Simulation summary

ωB97M-V//r²SCAN+rVV10 gives dimethylbis(methylcyclopentadienyl)hafnium adsorbed on a full inhibitor layer of (dimethylamino)trimethylsilane (bound by SiMe3(NMe2) + H* → SiC3H9* + C2H7N; 2.8 per nm²) on amorphous SiO2 with 4.1 OH per nm² (1.45 nm² cell) (remark: not checked against measurements; one patch of a glass that a learned potential made; the slab has a lower form) a molecular E_ads, negative for exothermic adsorption of -0.74 eV.